{"compound": "transition state of the gas-phase ligand exchange InCl3 + Si(CH3)3(N(CH3)2) → In(N(CH3)2)Cl2 + SiCl(CH3)3", "system": "singlet path", "method": "ωB97X-D3(BJ)", "length of the developing silicon–chlorine bond [Å]": 2.28, "Si–Cl Mayer bond order (forming bond)": 0.71}